## La3Si2C2 (100) (I4/mmm), 5.7 Å thick film
vdW-DF3-opt1 results
average DOS within approximately ±0.2 eV of the Fermi level: 0.813 states/eV per atom

## Ga2SeS (R3m)
HSE06@PBE results
theoretical widest gap in the density of states around EF: 2.080 eV
theoretical HOMO-LUMO energy gap ΔEHL: 2.080 eV

## GaCd2AgS2Se2 (Cm), Cl_Se defect (next to 3 Cd and 1 Ga), 1 out of 8
PET-OMat-S+D3(BJ) (machine-learned potential) results
substitution energy: -0.4 eV

## MnOF2 (010) (P21/c), 9.8 Å thick film
DFT (r2SCAN) results
largest on-site spin moment: 4.015 μB

## LuScO3 (Pnma), (100) surface, 5.6 Å film
DFT-PBEsol results
theoretical Eg (direct): 2.969 eV

## La2Y2Ge2O (I4/mmm)
MACE-MPA-0 (machine-learned potential) results
K0: 60 GPa

## SnTiSSe3 (Cm)
HISS results
remark: doubtful
average DOS within approximately ±0.4 eV of the Fermi level: 0.100 states/eV per atom

## La5Ge2Te (Fmmm), V_Ge^{0} defect (site 1 of 2), supercell size: 32 atoms, reference: pure elements
DFT (r2SCAN) results
formation energy E_f: 2.7 eV

## Nb2PtTe6 (C2/m)
BEEF-vdW results
remark: doubtful: it includes the strain energy of another functional's geometry
E_form: -0.4 eV/atom

## Al7Ti6 (R-3m)
r2SCAN+D3(BJ)-ATM results
average DOS within approximately ±0.4 eV of the Fermi level: 0.568 states/eV per atom

## Pd6La2B (0001) (P-3m1), 10.6 Å thick film
SevenNet-0 (machine-learned potential) results
E_surf: 0.6 J/m²

## Pt4LaCa (F-43m), Ni_Pt defect, 1 out of 16
r2SCAN+rVV10 results
substitution energy: 1.0 eV

## L12 AgPt3, Sr_Ag defect, 1 out of 8
DFT-PBEsol results
substitution energy: -0.6 eV

## Fe3Ru3V2 (R3m), Cr_V defect (14-fold site), 1 out of 8
optPBE-vdW results
remark: doubtful
average DOS within approximately ±0.4 eV of the Fermi level: 0.927 states/eV per atom
DOS spin polarization near EF: -12.31 %
total spin magnetic moment of the cell: 33.93 μB
largest on-site spin moment: 2.786 μB

## YLi3As2, film, in (10-10) orientation,, approximately 11 Å thick, indexed in the ordered unit cell, with Na on the outermost Li sites
vdW-DF-cx results
conduction band minimum below the vacuum level: 2.6 eV

## 2H-zinc sulphide, Bi_Zn defect, 1 out of 18
AM05 results
total spin magnetic moment of the cell: 0.978 μB
largest on-site spin moment: 0.349 μB